Crystal, Symmetry, Case, Method, Remark, Result, lab value
ordered Ti₂NiSi₁.₅Ge₀.₅, #38, -, HSEsol, -, average DOS within approximately ±0.2 eV of the Fermi level 0.364 states/eV per atom, -
Cd₂HgS₃, #156, -, PET-OMAD-S (machine-learned potential), -, elastic modulus C44 14.03 GPa; ν_H 0.377; longitudinal sound speed in the polycrystalline material 3.744 km/s; isotropic aggregate V_S 1.666 km/s; θ_D from elastic constants 191.6 K, -
LiNbN₂, #166, -, DFT (PBEsol), -, volume per atom 12.3 Å³/atom, -
ordered ZrSi₀.₅Ge₁.₅, #5, -, DFT (r2SCAN), -, mean Zr-site bond distance (CN = 10) 2.897 angstrom, -
MnFeGe₂, #123, -, DFT (LDA), -, total magnetic moment per atom 0.16 μB per atom, -
Ti₁₀B₅CSi₄, #6, +1% axial strain in the [100] direction, hybrid DFT (HSE06), -, calculated energy band gap 0.00 eV, -
C10H5ClSe3, P-1, -, BEEF-vdW, -, calculated energy band gap 0.66 eV, -
wurtzite lithium bromide, #186, -, DFT (PBEsol), -, unit-cell parameter a 4.138 angstrom; c-axis length 6.610 angstrom; density ρ 2.943 g/cc; mean nearest-neighbor separation 2.514 angstrom; shortest Li nearest-neighbor distance 2.514 angstrom, "LiBr (rock-salt, Fm-3m): density = 3.46 g/cm³"
Pb₄HgS₃Se₂, #107, -, mTASK, -, average DOS within approximately ±0.2 eV of the Fermi level 0.033 states/eV per atom, -
Sr3TeS6, C2/m, -, SevenNet-0 (machine-learned potential), without LO-TO splitting, ω_max(Γ) 316 cm⁻¹, -
LiHg₂TlS₄, #121, -, DFT (PBEsol), -, volume per atom 24.4 Å³/atom, -
Ti6In2N, P-3m1, -, TM, "doubtful: the average over energy may be far from the value at the Fermi level itself, and can even change the other way", average DOS within approximately ±0.2 eV of the Fermi level 1.171 states/eV per atom, -
In₂Al₄As₃P₃, #156, -, optPBE-vdW, -, hole eff. mass (directional harmonic avg.) 0.258 m₀, -
Rb₂SiH₆, #225, -, PET-MAD-S 1.6 (machine-learned potential), -, lowest zone-center optical phonon frequency (negative if imaginary) 91.44 cm⁻¹, -
MnRuP, #189, -, SevenNet-l3i5 (machine-learned potential), not the ground state, elastic modulus C44 76.23 GPa; ν_H 0.321; longitudinal sound speed in the polycrystalline material 5.867 km/s; isotropic aggregate V_S 3.013 km/s; θ_D from elastic constants 423.6 K, -
Sr₂GaP₂O₈F₂, #14, "biaxial ε_∥ = -0.75%, (001) plane", DFT (PBEsol), -, lowest zone-center optical phonon frequency (negative if imaginary) 58.23 cm⁻¹, -
ZrSnPt3Se10, P3m1, -, r²SCAN+D3(BJ), -, average DOS within approximately ±0.4 eV of the Fermi level 0.134 states/eV per atom, -
NiGeSe2, P4/nmm, -, DFT (LDA), -, heat of formation 0.09 eV per atom, -
orthorhombic indium monosulfide, -, -, DFT (PBEsol), -, electron effective mass m* 0.24 m₀, electron mass = 0.4 m_e (orthorhombic)
GaSiSbN₄, #146, -, PET-MAD-S 1.6 (machine-learned potential), -, lowest zone-center optical phonon frequency (negative if imaginary) -69.77 cm⁻¹, -
Zr₂MoC₂, #187, -, DFT (r2SCAN), -, heat of formation -0.60 eV per atom, -
Mg2CdHg2Te5, C2221, -, DFT (PBEsol), -, calculated energy band gap 0.60 eV, -
CoPd₅, #12, -, OFR2, -, total magnetic moment per atom 0.62 μB per atom, -
InAlGe₂O₇, #12, -, DFT (PBEsol), -, E_onset (α = 10 μm⁻¹) 4.181 eV; power reflection coefficient at 589 nm 11.38 %; refractive index n (λ = 589 nm) 2.018; Im(ñ) at 589 nm 0.000; refractive index n (λ = 193 nm) 2.145; Im(ñ) at 193 nm 0.623, -
Ta₃Ru₄Zn, #166, -, hybrid DFT (HSE06), -, volume per atom 15.0 Å³/atom, -
C₁₀H₂₄Cu₂N₄O₈, #2, external pressure of 2 GPa, rVV10, not the ground state; doubtful: two programs disagree under rVV10, hole eff. mass (directional harmonic avg.) 3.320 m₀; max. atomic spin moment m_s 0.000 μB, -
Nd₂Co₂Al, #71, external pressure of 5 GPa, CHGNet 0.3.0 (machine-learned potential), doubtful: it relaxed to a cell whose proportions differ from the given one's by over 8%, volume per atom 18.8 Å³/atom, -
Ag₃InGa₂Se₆, #12, +4.5% axial strain in the [100] direction, DFT (r2SCAN), "doubtful: the cells may differ in a second way, such as a distortion that only some of them made, so their differences needn't come from the stated change", unit-cell parameter b 11.34 angstrom; c-axis length 6.845 angstrom; mean nearest-neighbor separation 2.616 angstrom; smallest first-neighbour distance of silver 2.625 angstrom; longest center-to-vertex distance in the Ag coordination polyhedron 3.030 angstrom; average strain perpendicular to the loading direction -0.924 %, -
BaPt₄O₈, #166, -, hybrid DFT (HSE06), "doubtful: a missing or small moment may come from starting with too little spin, or none", average DOS within approximately ±0.4 eV of the Fermi level 0.402 states/eV per atom, -
Ba₂CuFeO₃S, #129, "-3.6% (100) biaxial strain, out-of-plane dimension fixed", hybrid DFT (HSE06), -, total magnetic moment per atom 0.62 μB per atom, -
villiaumite (sodium fluoride), -, "biaxial ε_∥ = +1.6%, (001) plane", TASK, -, hole eff. mass (directional harmonic avg.) 3.402 m₀, -
CoMn₂VO₆, #1, in the CoMn₂NbO₆ lattice, DFT (PBEsol), -, mean nearest-neighbor separation 1.886 angstrom; mean V-site bond distance (CN = 6) 1.962 angstrom, -